{"formula": "S1 Se2 Y2", "sg": "P-1", "xc": "GGA-PBEsol", "m_h* (harmonic average over directions) [m_0]": 0.497, "G_H [GPa]": 30.18, "modulus of elasticity (Hill average) [GPa]": 74.55, "max. Γ phonon freq. (computed cell) [cm⁻¹]": 281.8, "ΔH_mix relative to Y₂Se₃ (C2/m) and Y₂S₃ (C2/m) [meV atom⁻¹]": -1.945, "VRH Poisson's ratio": 0.235}
{"formula": "Hf1 Nb3 O6", "sg": "R-3", "xc": "GGA-PBEsol", "m_h* (harmonic average over directions) [m_0]": 2.611, "G_H [GPa]": 66.72, "modulus of elasticity (Hill average) [GPa]": 173.8, "single-crystal elastic constant C11 [GPa]": 234.2, "single-crystal elastic constant C12 [GPa]": 108.2}
{"formula": "Br3 Ca3 P1", "sg": "Pm-3m", "xc": "SCAN+rVV10", "m_h* (harmonic average over directions) [m_0]": 0.446}
{"formula": "CsKCaH4", "sg": "I4mm", "xc": "mTASK", "m_h* (harmonic average over directions) [m_0]": 1.948}
{"formula": "As1 Ca2 N1 Sr1", "sg": "P4/mmm", "xc": "GGA-PBEsol", "remark": "doubtful: the gap is so narrow that the bands may be inverted", "m_h* (harmonic average over directions) [m_0]": 0.128}
{"formula": "rock-salt BaTe", "case": "at 1 GPa", "xc": "r2SCAN meta-GGA", "m_h* (harmonic average over directions) [m_0]": 0.415}
{"formula": "Cd2 K2 S1 Se2", "sg": "C2/m", "xc": "optB86b-vdW", "remark": "doubtful", "m_h* (harmonic average over directions) [m_0]": 0.626}
{"formula": "Be2 Cd3 S1 Se4", "sg": "R3m", "xc": "GGA-PBEsol", "m_h* (harmonic average over directions) [m_0]": 0.334}
{"formula": "As2 Hf1 Rh2 Zr1", "sg": "P-4m2", "xc": "r2SCAN meta-GGA", "m_h* (harmonic average over directions) [m_0]": 0.298}
{"formula": "Lu1 O6 P1 Sr2", "sg": "Fm-3m", "xc": "r2SCAN meta-GGA", "remark": "doubtful", "m_h* (harmonic average over directions) [m_0]": 1.567}
{"formula": "Au2 S3 Si1", "sg": "Cmc2₁", "xc": "rVV10", "m_h* (harmonic average over directions) [m_0]": 0.636, "G_H [GPa]": 12.87, "modulus of elasticity (Hill average) [GPa]": 33.26, "VRH Poisson's ratio": 0.292}
{"formula": "Na4LiInO4", "sg": "C2", "xc": "HSE06 hybrid DFT", "remark": "doubtful", "m_h* (harmonic average over directions) [m_0]": 1.656}
{"formula": "Ga2CrN3", "sg": "C2/m", "xc": "HSE06 hybrid DFT", "m_h* (harmonic average over directions) [m_0]": 0.630, "maximum spin magnetic moment on a single atom [μ_B]": 2.667}
{"formula": "Se3 Sr1", "sg": "Pc", "xc": "MS-PBEl", "m_h* (harmonic average over directions) [m_0]": 0.545}
{"formula": "Ba1 K2 O7 Ta2", "sg": "I4/mmm", "xc": "r²SCAN+D3(BJ)", "m_h* (harmonic average over directions) [m_0]": 1.677}
{"formula": "Na1 Rh1 Se2", "sg": "R3m", "xc": "WC", "m_h* (harmonic average over directions) [m_0]": 1.556}
{"formula": "Ag1 F6 Ga1 Sn1", "sg": "P312", "xc": "r2SCAN meta-GGA", "remark": "doubtful", "m_h* (harmonic average over directions) [m_0]": 3.307}
{"formula": "Hg1 K1 Li1 S2", "sg": "I-4m2", "xc": "GGA-PBEsol", "m_h* (harmonic average over directions) [m_0]": 0.384, "G_H [GPa]": 10.61, "modulus of elasticity (Hill average) [GPa]": 28.24, "single-crystal elastic constant C11 [GPa]": 66.21, "single-crystal elastic constant C12 [GPa]": 9.78}
{"formula": "Cl1 Cs1 F2", "sg": "R-3m", "xc": "DFT-LDA", "remark": "doubtful", "m_h* (harmonic average over directions) [m_0]": 4.102}
{"formula": "Cs3 In1 P2", "sg": "Ibam", "xc": "GGA-PBEsol", "remark": "doubtful", "m_h* (harmonic average over directions) [m_0]": 1.422}
{"formula": "Br1 I3 Rb2 Sn1", "sg": "Immm", "xc": "HLE16", "m_h* (harmonic average over directions) [m_0]": 0.236}
{"formula": "Sr2AlNbO6", "sg": "P4/mmm", "xc": "GGA-PBEsol", "remark": "doubtful", "m_h* (harmonic average over directions) [m_0]": 1.219}
{"formula": "Cd2 Mg3 S2 Te3", "sg": "R3m", "xc": "GGA-PBEsol", "m_h* (harmonic average over directions) [m_0]": 0.326}
{"formula": "Ag2 Sr1 Te2", "sg": "P-3m1", "xc": "PBEsol+SOC", "m_h* (harmonic average over directions) [m_0]": 0.135}